Simulation summary

- Li<sub>2</sub>CaBr<sub>4</sub> (C2/m), (110) surface, 16.2 Å film: DFT-LDA (remark: doubtful: it includes the strain energy of another functional's geometry) surface formation energy 0.30 J m⁻²
- ZrNbRu<sub>2</sub> (Fm-3m), (110) surface, 4.5 Å film: PET-OMAD-S (machine-learned potential) surface formation energy 1.82 J m⁻²
- Zr<sub>2</sub>CoNi (P2<sub>1</sub>/m), (010) surface, 8.0 Å film: DFT-LDA (remark: doubtful: it includes the strain energy of another functional's geometry) surface formation energy 2.26 J m⁻²
- K<sub>6</sub>O<sub>2</sub>Se (P-31m), (11-20) surface, 13.8 Å film: HISS+SOC (remark: doubtful: it includes the strain energy of another functional's geometry) surface formation energy 0.27 J m⁻²
- Ti<sub>2</sub>Fe (I4/mmm), (110) surface, 6.3 Å film: HSE12 (remark: doubtful: it includes the strain energy of another functional's geometry) surface formation energy 2.56 J m⁻²
- PdNi4 (I4/mmm), (110) surface, 9.0 Å film: r2SCAN meta-GGA surface formation energy 2.13 J m⁻²
- Ti<sub>3</sub>AuAl<sub>2</sub> (Cmmm), (010) surface, 11.7 Å film: r2SCAN meta-GGA surface formation energy 1.94 J m⁻²
- HfPt<sub>3</sub>Pd<sub>4</sub> (Immm), (100) surface, 9.8 Å film: SevenNet-l3i5 (machine-learned potential) surface formation energy 1.52 J m⁻²
- MgLaCu<sub>2</sub>Al (I-4m2), (100) surface, 8.3 Å film: PET-OMat-S (machine-learned potential) surface formation energy 0.99 J m⁻²
- MnFeGa (I4mm), (110) surface, 3.7 Å film: DFT (PBEsol) surface formation energy 2.25 J m⁻²
- LaInPo<sub>2</sub> (Amm2), (110) surface, 9.7 Å film: PET-MAD-S 1.6 (machine-learned potential) surface formation energy 0.47 J m⁻²
- TiAu2Al (P4/mmm), (110) surface, 6.5 Å film: PBEsol+SOC (remark: doubtful: it includes the strain energy of another functional's geometry) surface formation energy 1.35 J m⁻²
- IrCo<sub>5</sub> (Cm), (010) surface, 7.6 Å film: DFT (PBEsol) surface formation energy 3.01 J m⁻²
- ScAsSe (Pnma), (001) surface, 13.6 Å film: HSE06 hybrid DFT surface formation energy 0.65 J m⁻²
- Cs<sub>2</sub>UO<sub>4</sub> (I4/mmm), (100) surface, 10.9 Å film: r2SCAN meta-GGA surface formation energy 0.52 J m⁻²
- Mg<sub>2</sub>Ag<sub>3</sub>In (P-3m1), (10-10) surface, 16.2 Å film: HSE06 hybrid DFT (remark: doubtful: it includes the strain energy of another functional's geometry) surface formation energy 0.91 J m⁻²
- ordered PbSe<sub>0.4</sub>Te<sub>0.6</sub> (I4/mmm), (100) surface, 4.5 Å film: mBEEF (remark: doubtful: it includes the strain energy of another functional's geometry) surface formation energy 0.15 J m⁻²
- Te (Pm-3m), (311) surface, 9.5 Å film: MS2 (remark: doubtful: it includes the strain energy of another functional's geometry) surface formation energy 0.28 J m⁻²
- Heusler ZrNi2Ga (Fm-3m), (110) surface, 10.7 Å film: DFT (PBEsol) surface formation energy 1.76 J m⁻²
- Ca<sub>2</sub>Pd<sub>6</sub>Ge<sub>3</sub> (P-62m), (10-10) surface, 18.9 Å film: r2SCAN meta-GGA surface formation energy 1.04 J m⁻²
- BaIrIn<sub>2</sub> (Cmcm), (001) surface, 8.1 Å film: HSE06 hybrid DFT (remark: doubtful: it includes the strain energy of another functional's geometry) surface formation energy 0.78 J m⁻²
- MgFe4Sn6 (I-42m), (100) surface, 9.8 Å film: r2SCAN meta-GGA surface formation energy 0.75 J m⁻²
- ordered Ta<sub>2</sub>Ge<sub>0.5</sub>Si<sub>0.5</sub> (P4/mcc), (101) surface, 3.9 Å film: PET-OMat-S (machine-learned potential) surface formation energy 2.14 J m⁻²
- Ni<sub>8</sub>SnAs<sub>2</sub> (P-1), (001) surface, 18.0 Å film: MACE-MPA-0 (machine-learned potential) surface formation energy 1.52 J m⁻²